Computed values

When the aqueous cleavage of the Si-Ge bond of SiH2(GeH3)-GeH3 (a cluster model of SiGe) by HF (no further explicit waters, etchant at 1 mol/L, direct path with no adduct) is calculated with ωB97M-V/SMD//B3LYP-D4 (remark: this method missed its lab check), the G(reactant complex) − G(separated reactants) at 25 °C is 21.0 kJ/mol, the ΔG(separated reactants → TS, 25 °C) for concerted Si–F formation, Si–Ge cleavage and H transfer is 187.9 kJ/mol and the relative free energy of the product complex (PC) at 25 °C, with the sum of the isolated reactants set to zero is -72.1 kJ/mol.

When vanadium hopping between interstitial positions in TaC (Fm-3m) is calculated with optB86b-vdW on r²SCAN geometries (remark: not checked against measurements), the migration barrier in all three dimensions is 0.89 eV and the highest saddle-point energy along the V diffusion path relative to bulk V is 8.53 eV.

We ran PW6B95-D3(BJ)//ωB97X-D3(BJ) on the gas-phase ligand exchange Pt(CH3)3Cp + SiH3N(CH3)2 → Pt(N(CH3)2)(CH3)2Cp + SiH3CH3 (remark: not checked against measurements) and found that its H(TS) − H(separated reactants) at 298 K on the singlet (S = 0) surface is 176.5 kJ/mol.

We ran TASK on r²SCAN+rVV10 geometries on substitutionally Ta-doped HfS2 (P-3m1, 11.1% of Hf sites, 1.7×10²¹ cm⁻³) (layered bulk, neutral dopants in a periodic supercell, undoped r2SCAN+rVV10 lattice parameters, without SOC) (remark: not checked against measurements; its carriers are neither clearly free nor bound) and found that its net magnetic moment per dopant is 1 Bohr magnetons, its atom-resolved magnetic moment M(Ta) is 0.52 Bohr magnetons and its local magnetic moment on the neighbors of Ta is -0.07 Bohr magnetons.

We ran harmonic transition-state theory on rev-vdW-DF2 on the reaction (CH3)3CNH2* → CH3C(CH2)(CH3)NH2* + H* on Ru(0001) precovered with 3.1 Me-amd per nm² (1.59 nm² cell, Me-amd: N,N'-dimethylacetamidinate) (remark: this method missed its lab check on clean surfaces' barriers; may be too fast, as any rise to the separated fragments isn't counted) and found that its log10 kf(200 °C) in s⁻¹ is -0.3, its log10 kf(300 °C) in s⁻¹ is 1.5, its log10 kf(400 °C) in s⁻¹ is 2.8 and its log10 of the reactive sticking probability at 300 °C, assuming no blocking by the layer is -11.7.

When the reaction SiH(NMe2)3 → SiH(NMe2)2* + NMe2* (dissociative adsorption) on bare β-Si3N4(0001) (1.50 nm² supercell) is calculated with rev-vdW-DF2//r²SCAN+rVV10 (remark: r2SCAN+rVV10 missed its lab check on barriers; a higher saddle may lie on the way), the activation energy Ea measured from the adsorbed state is 1.11 eV, the TS energy relative to isolated reactants is -2.52 eV and the activation energy of the backward reaction is 0.02 eV.

When the aqueous equilibrium [Hg(C3H4N2)(H2O)5]²⁺ + C3H4N2 ⇌ [Hg(C3H4N2)2(H2O)3]²⁺ + 2 H2O (ligand, in any protonation state: imidazole) is calculated with ωB97M-V/SMD//B3LYP-D4 with 12 explicit outer waters (remark: this method missed its lab check; the method's mean absolute error on like measurements is 2.5 log units), the base-10 logarithm of the binding constant K at 25 °C is 9.0 and the standard Gibbs free energy of reaction at 25 °C is -51.3 kJ/mol.

When gaseous Sc(allyl)3 (name: tris(allyl)scandium) is calculated with ωB97M-V//ωB97X-D3(BJ) (remark: not checked against measurements), the ionisation energy (vertical) is 7.62 eV, the ionization energy (adiabatic) is 7.14 eV, the adiabatic electron affinity (AEA) is 0.40 eV and the anion vertical electron detachment energy (VEDE) is 0.56 eV.

We ran r²SCAN + Kubo-Greenwood on PBEsol geometries on non-crystalline Mo45N30O25 (static configuration from a melt quench) (remark: this method missed its lab check on glasses; the true value may be far higher, owing to localization; a learned potential made the glass) and found that its residual resistivity is 350 μΩ-cm.

We ran HSE06 ΔSCF on r²SCAN+rVV10 geometries on a surface Al atom (bonded to 4 O and F, and to O of the adsorbate; 1.8 Å below the adsorbate-free surface's top heavy atom) beside intact adsorbed H2O2 on amorphous Al2O3 bearing 7.2 fluorine atoms per square nanometer (adsorption density 0.90 nm⁻²) (remark: its lab check passed, but had no case like this; one small patch, and a learned potential made the glass; the surface is metastable, as it has a lower form; its calibration, in a metal, may not carry over; a bond of the surface opens) and found that its Al 2p3/2 BE (vs. E_vac of the adsorbate-free surface, one-point calibration to experiment) is 81.88 eV.

We ran r2SCAN on a nearest-neighbor H_{i}–In_{Cd} pair in zinc-blende CdTe (F-43m) (charge 0, atom: In with 1 H at 1.78 Å and 4 Te at 2.83 to 3.57 Å, part of the defect) and found that its In Bader charge q (ground state) is 0.91 e.

We ran one-shot HSE06 on r²SCAN+rVV10 orbitals and geometries on a slab model of the monoclinic Hf0.5Zr0.5O2 (-111) surface (P21/c, free-standing, 6 cation layers) (Hf and Zr in alternate planes, with 2 H2O taken up on each face, doped with 2 N for O and 1 O vacancy per 44 Å² cell, dopants in the second cation layer at the face with the higher vacuum level before doping) (remark: not checked against measurements; sensitive to the arrangement of H; the k-mesh can miss a band edge) and found that its ionisation energy at the face with the higher vacuum level before doping is 7.07 eV, its E_vac − E_VBM at the face with the lower vacuum level before doping is 6.82 eV, its electron affinity at the face with the higher vacuum level before doping is 2.56 eV, its electron affinity of the surface that had the lower vacuum level before doping is 2.31 eV and its computed bandgap energy (counting any surface states) is 4.51 eV.